At the DFT-r2SCAN level, fluorite-type rhodium dihydride shows a net magnetization of 0.00 μB/atom.